According to hybrid DFT (HSE06), a (001) slab of AlIrMo (approximately 11 Å in thickness, {10-10}-oriented in the parent hexagonal frame, germanium in place of the outermost aluminum) has a work function φ of 5.18 eV.
At the rVV10 level, a sheet of ZrVTe4 (P2/m) (2 layers) shows a work function φ of 5.14 eV.